First-principles data

r2SCAN meta-GGA predicts that an As vacancy near the interface of Al2O3 on As-terminated GaAs(001) (0.7 Å into the GaAs from interface 1, the upper As-terminated (001) face of GaAs against Al2O3, at a site bonded to 2 Al + 2 Ga) (remark: one site in one model; one charge is only metastable; the defect moves or rebonds away from this site; includes a wider rearrangement of the stack; the same calculation in HSE06 missed its lab check) has a +1/0 CTL relative to the GaAs VBM of -0.22 eV.